Computed values

Q: What does PBE give for Zr at the Ti position (Zr_Ti) (14-fold site) in Ti₅Nb (P6/mmm) (1 in 30)?
A: The DOS within ~0.4 eV of EF is 1.338 states/eV per atom.

Q: What does r2SCAN+D3(BJ)-ATM give for Sn at the Al position (Sn_Al) (site 2 of 4) in ordered AlSe₀.₇₅S₀.₂₅ (P3m1) (1 in 16) (remark: doubtful)?
A: The substitutional energy is 2.03 eV.

Task: estimate the r²SCAN result for a neutral Al-site vacancy (V_Al) (site 6 of 8) in Ti₃MoAl₈ (Imm2) (24-atom cell).
Answer: DOS within ~0.4 eV of EF 0.526 states/eV per atom

Task: estimate the PBE+D3(BJ) result for the (10-10) surface of wurtzite ZnO (P63mc) (11.2 Å film) (remark: doubtful: it includes the strain energy of another functional's geometry).
Answer: surface energy γ 1.20 J/m2

Task: estimate the PBE result for the (100) surface of PtRu2GaAl2 (Cmmm) (8.5 Å film).
Answer: computed energy gap 0.00 eV

Q: What does r²SCAN give for a neutral S vacancy in Ga2S2Te (I41md) (40-atom cell)?
A: The avg. 1NN radial relaxation around the defect (+ outward, − inward) is 0.043 Å and the displacement d_max of the most displaced host atom is 1.048 Å.

Task: estimate the PBE result for the (11-20) surface of Mg4SeTe3 (P3m1) (11.3 Å film).
Answer: average nearest-neighbour interatomic distance 2.689 Å, distance between the top and bottom atomic planes of the slab 9.623 Å and shortest interatomic distance 2.495 Å

Task: estimate the PBE result for a neutral H interstitial in rutile NiF2 (P42/mnm) (24-atom cell) (remark: doubtful).
Answer: total spin moment per cell 0.426 μ_B and largest on-site spin moment 1.608 μ_B